Calculated properties

According to PET-OMat-S (machine-learned potential), hcp Pb (P63/mmc) has a compression modulus of 40 GPa. Measurements on it find a bulk modulus of 46.63 GPa (hcp, high-pressure phase, extrapolated to zero pressure, diamond anvil XRD).